Simulation summary

r²SCAN run on 3C-silicon carbide (#216), Moᵢ defect finished: shortest Mo–C separation, defect charge +4 = 1.80 Å, shortest Mo–C separation, defect charge +3 = 1.91 Å, shortest Mo–Si separation, defect charge +1 = 2.16 Å, shortest Mo–Si separation, defect charge 0 = 2.14 Å
DD-RSH-CAM run on carbon (#227), Mo_C defect finished: shortest Mo–C separation, defect charge -1 = 1.84 Å, molybdenum displacement from the lattice site in the -1 charge state = 0.00 Å